Calculated properties

TiPt2Zn3 (C2/m)
functional: r²SCAN
states at the Fermi level: 0.29 per eV per atom

triclinic NH4AuI3 (P-1, No. 2)
functional: r2SCAN+rVV10
states at the Fermi level: 0.073 per eV per atom